Calculated properties

1. BaSrHf2O6 in Amm2, +1% biaxial strain in the (001) plane: SevenNet-0 (machine-learned potential) strain energy 2.833 meV per atom, average of the two in-plane principal stresses (tension taken as positive) 3.082 GPa
2. Cd2Zn2S3Se in P3m1, +0.5% uniaxial strain along [0001]: PBE+D4 strain energy 0.136 meV per atom, uniaxial stress (tension positive) 0.438 GPa
3. TiMo in C2/m, No. 12, +0.75% [001] uniaxial strain: EAM (force field) strain energy 0.353 meV per atom, uniaxial stress (tension positive) 0.898 GPa
4. h-BN in P63/mmc, +2.25% shear strain between [1-100] and [11-20]: rev-vdW-DF2 strain energy 4.827 meV per atom, shear stress 7.695 GPa
5. Hf2ZrNbO8 in P-4m2, +0.5% biaxial strain in the (110) plane: DFT (PBEsol) strain energy 0.552 meV per atom, average of the two in-plane principal stresses (tension taken as positive) 2.037 GPa
6. Ge2STe in Pm, +1.6% biaxial strain in the (001) plane, other dimensions held: DFT (PBE) strain energy 2.968 meV per atom, average of the two in-plane principal stresses (tension taken as positive) 1.239 GPa
7. Si₂CGe in Pmm2, No. 25, shear strain of +4.5% between the [100] and [001] directions: PET-MAD-S 1.6 (machine-learned potential) strain energy 10.40 meV per atom, shear stress 4.713 GPa
8. SnGeO4 in P2/c, -3.6% biaxial strain in the (100) plane, other dimensions held: DFT (PBEsol) strain energy 43.39 meV per atom, average of the two in-plane principal stresses (tension taken as positive) -19.76 GPa